the aqueous cleavage of the Si-O bond of Si(OSi(OH)3)(OH)2-OSi(OH)3 (a cluster model of SiO2) by F⁻, 3 further explicit waters, etchant at 1 mol/L, associative path; ωB97M-V/C-PCM//B3LYP-D4 (remark: this method missed its lab check); activation free energy at 25 °C (largest rise from the reactants or any earlier minimum): 51.4 kJ/mol; log10 of the pseudo-first-order Eyring rate constant per bond in s⁻¹ at 25 °C and 1 mol/L etchant: 3.8
aqueous-phase scission of the scandium–oxygen bond in ScF2(H2O)-OSc(OH)2(H2O) (a molecular model for Sc2O3) by the F⁻ ion, 1 M etchant, 3 more waters treated explicitly, bond from the metal to the incoming group forms first; ωB97M-V/C-PCM//B3LYP-D4 (remark: this method missed its lab check; the metal has fewer neighbors than in many solids, so may react far more easily than its film; the metal may hold too few waters; ωB97M-V's barriers on metals are below measured ones; forms with a further bridge, which can be much lower, were left out); activation free energy at 25 °C (largest rise from the reactants or any earlier minimum): 64.6 kJ/mol; log10 of the pseudo-first-order Eyring rate constant per bond in s⁻¹ at 25 °C and 1 mol/L etchant: 1.5
H3PO4-aided reaction of Si(NHSiH3)2(OH)-NHSiH3 (SiN cluster model) with liquid water to break the Si-N bond, 3 extra explicit H2O, [etchant] = 1 M, associative alternative to the lowest pathway found; PBE0-D3(BJ)/SMD//B3LYP-D4 (remark: this method missed its lab check; ωB97M-V's Si-N barriers are far below those from measured etch rates); activation free energy at 25 °C (largest rise from the reactants or any earlier minimum): 64.2 kJ/mol
aqueous-phase rupture of the Hf–N linkage in Hf(OH)3-NH2, a molecular model of surface-oxidised hafnium nitride, by HF together with H3O⁺, 3 additional explicit water molecules, 1 M preassociated etchant, incoming ligand binds to the metal first; r²SCAN-D4/SMD//B3LYP-D4 (remark: this method missed its lab check; the metal has fewer neighbors than in many solids, so may react far more easily than its film; the metal may hold too few waters; ωB97M-V's barriers on metals are below measured ones); activation free energy at 25 °C (largest rise from the reactants or any earlier minimum): 50.3 kJ/mol; log10 of the pseudo-first-order Eyring rate constant per bond in s⁻¹ at 25 °C and 1 mol/L preassociated etchant: 4.0
the aqueous cleavage of the Si-N bond of Si(NH2)(OH)2-N(SiH3)2 (a cluster model of silicon nitride) by acid hydrolysis with H3O⁺, 3 further explicit waters, etchant at 1 mol/L, associative path; ωB97M-V/C-PCM//B3LYP-D4 (remark: this method missed its lab check; ωB97M-V's Si-N barriers are far below those from measured etch rates); activation free energy at 25 °C (largest rise from the reactants or any earlier minimum): 43.1 kJ/mol; log10 of the pseudo-first-order Eyring rate constant per bond in s⁻¹ at 25 °C and 1 mol/L etchant: 5.2
aqueous cleavage of the Si-H bond of Si(OSiH3)3-H (a cluster model of silicon's native oxide) by water (helped by H3PO4), 3 extra explicit H2O, [etchant] = 1 M, associative alternative to the lowest pathway found; PBE0-D3(BJ)/SMD//B3LYP-D4 (remark: this method missed its lab check); activation free energy at 25 °C (largest rise from the reactants or any earlier minimum): 102.5 kJ/mol
aqueous cleavage of the Si-O bond of Si(OH)2-O in the ring Si(OH)2O(SiH2O) (a cluster model of strained SiO2) by water, neat H₂O, 3 added explicit H₂O, associative route other than the lowest-lying one located; PBE0-D3(BJ)/SMD//B3LYP-D4 (remark: this method missed its lab check); activation free energy at 25 °C (largest rise from the reactants or any earlier minimum): 27.6 kJ/mol
W–O bond cleavage in WO2(OH)-OWO2OH (a cluster model of WO3) by aqueous NH2OH attacking through its O atom, 1 M etchant, 3 more waters treated explicitly, bond from the metal to the incoming group forms first; ωB97M-V/SMD//B3LYP-D4 (remark: this method missed its lab check; rough, as its top isn't a saddle; B3LYP-D4 and ωB97M-V disagree, so the saddle may be misplaced; the metal has fewer neighbors than in many solids, so may react far more easily than its film; the metal may hold too few waters; ωB97M-V's barriers on metals are below measured ones; forms with a further bridge, which can be much lower, were left out); activation free energy at 25 °C (largest rise from the reactants or any earlier minimum): 72.5 kJ/mol; log10 of the pseudo-first-order Eyring rate constant per bond in s⁻¹ at 25 °C and 1 mol/L etchant: 0.1